First-principles data

formula, space group, system, theory, on-site spring constant k_min of strontium in the most compliant direction [eV/Å²], middle eigenvalue of the on-site force-constant matrix of Sr [eV/Å²], on-site IFC of Sr (stiffest axis) [eV/Å²]
C, Fd-3m, "Sr on C's site, charge +1, 3 unpaired electrons", DFT (r2SCAN), 24.7, 34.3, 34.3